Compound, System, Method, Remark, Result
bare (0001) surface of β-Si3N4, "band of the C-H stretch of CH3 bonded to C (the 3rd highest in wavenumber of 3 such; one mode per cell) at the reacting site after the step Hf(NEtMe)4 → Hf(NEtMe)3* + NEtMe*, 1.5 nm² supercell", r2SCAN+rVV10, the product may have lower forms, average length of the bonds undergoing the stretching vibration 1.107 Å; bond-projected interatomic force constant in Cartesian coordinates 27.0 eV/Å²
F_Se point defect in suspended monolayer 2H-WSe2, -, rev-vdW-DF2, not checked against measurements, neutral defect formation energy referenced to F2 gas and solid Se -0.41 eV